compound & space group & functional & S_undoped(600 K) [μV K⁻¹] & S_undoped(900 K) [μV K⁻¹] \\
\hline
silver copper oxide AgCuO2 & No. 12 & HSE06 + spin-orbit coupling & -84 & -85 \\